Formula & Case & Theory & Bond length from Au to the ligand's ring N [Å] & Bond length from Au to water [Å] \\
\hline
[Au(C$_3$H$_4$N$_2$)$_2$(H$_2$O)$_2$]³⁺ in aqueous solution & square planar, singlet, ligand bound by 2 ring N, protonated at ring N ×2; ligand, in any protonation state: imidazole & B3LYP-D4/C-PCM with no outer waters & 1.978 & 2.056 \\